Computed values

Formula & Symmetry & Functional & Result \\
\hline
Ag3TiSe4 & #215 & r2SCAN+rVV10 & mean Bader charge (Ag) 0.30 e; mean Bader charge (Ti) 1.61 e; mean Bader charge (Se) -0.63 e \\
AgZrF6 & #2 & r2SCAN meta-GGA & mean Bader charge (Ag) 1.37 e; mean Bader charge (Zr) 2.89 e; mean Bader charge (F) -0.71 e \\